First-principles data

Task: estimate the SevenNet-0 (machine-learned potential) result for As₂BaHfO₈ (P-3).
Answer: lowest optical phonon frequency at Γ (imaginary shown as negative) 42.87 cm⁻¹

Task: estimate the HSE result for Ba2InSn3 (Cm) (remark: doubtful: it relaxed to a cell whose proportions differ from the given one's by over 8%).
Answer: N(E) within ~0.2 eV of EF 0.402 states/eV per atom

Q: What does GGA-PBEsol give for ordered PbTe₀.₆S₀.₂Se₀.₂ (Cm) (remark: without LO-TO splitting)?
A: The ω_max(Γ) is 166 cm⁻¹.

Task: estimate the rev-vdW-DF2 result for AuSe₂Y (C2/m).
Answer: V/N 30.0 Å³ per atom

Q: What does PET-OMat-S+D3(BJ) (machine-learned potential) give for GaInN₃Sc (Imm2)?
A: The V/N is 11.2 Å³ per atom.

Task: estimate the GGA-PBEsol result for CuF₆Ti (Fm-3m).
Answer: lowest optical phonon frequency at Γ (imaginary shown as negative) -37.33 cm⁻¹

Task: estimate the GGA-PBEsol result for Mo₄Nb₃ (R3m).
Answer: V/N 16.1 Å³ per atom

Q: What does PET-OMAD-S (machine-learned potential) give for YTlSe2 (P63/mmc)?
A: The V/N is 27.8 Å³ per atom.